Computed values

At the r²SCAN+rVV10 with HSE06 band edges level, the cubic BaO (100)/tetragonal SrMoO₄ (001) interface shows a valence band offset Ev(BaO) − Ev(SrMoO₄) of 2.60 eV and a conduction band offset Ec(BaO) − Ec(SrMoO₄) of 0.648 eV. At the r²SCAN+rVV10 with HSE06 band edges level, the rhombohedral CaSnF₆ (011̄2)/rhombohedral CaPdF₆ (011̄2) interface shows a valence band offset Ev(CaSnF₆) − Ev(CaPdF₆) of -1.15 eV and a conduction band offset Ec(CaSnF₆) − Ec(CaPdF₆) of 2.39 eV.